Simulation summary

bct Sn [I4/mmm], (100) surface, 7.9 Å film / DFT (PBEsol) / γ_surf 0.63 J/m^2; vs measured: Sn (I41/amd): mean surface energy = 0.68 J/m² (polycrystal)
Cu4RbS3 [P4/mmm] / TPSS (remark: doubtful) / D(E) averaged from about 0.4 eV below to about 0.4 eV above EF 0.417 states/eV per atom
Ti3Ta2NbC6 [C2/m], (100) surface, 4.7 Å film / PET-OMat-S (machine-learned potential) / γ_surf 3.42 J/m^2
Cd2MgO6Zn3 [Cm] / AM05+U / conduction-band effective mass 0.18 mₑ
MnS2 (manganese disulfide) [Fd-3m], (001) slab, film thickness 7.0 Å / DFT (PBEsol) / average nearest-neighbor distance 2.229 Å / film thickness (nucleus to nucleus) 4.612 Å / shortest interatomic distance 2.182 Å
wurtzite boron nitride(10-10) slab, film thickness 13.2 Å / DFT (PBEsol) / γ_surf 2.30 J/m^2
SnF4 (tin(IV) fluoride) [I4/mmm], Al at the Sn position (Al_Sn), 1-in-5 replacement / r2SCAN+D3(BJ) / a-axis lattice constant 3.971 Å / cell length c 7.886 Å / average bond length at the dopant site (6 nearest neighbors) 1.815 Å / lattice volume change on a per-atom basis -3.272 %
CrHfN3Zr [P3m1], Al at the Cr position (Al_Cr), 1-in-6 replacement / DFT (PBE) (remark: doubtful) / total magnetization of the cell 2.609 μB
Nb2WCN2 [P3m1], neutral Nb vacancy (next to 6 N), 24-atom cell, from the pure elements / PET-MAD-S 1.6 (machine-learned potential) / E_f 2.66 eV
AlAsGa2Sb2(100) slab [Imm2], film thickness 8.5 Å / revPBE / γ_surf 0.44 J/m^2
AlAu3LaSn [P2/m] / DFT (PBE) / a-axis lattice constant 5.818 Å / b-axis lattice constant 4.605 Å / cell length c 5.494 Å / density ρ 11.01 g/cm3 / average nearest-neighbor distance 2.851 Å / average distance d_avg from Sn to the 8 nearest atoms 2.964 Å
KNaNbO6Ta [R3m] / MACE-MPA-0+D3(BJ) (machine-learned potential) / highest Gamma-point phonon wavenumber of the calculated cell 919.0 1/cm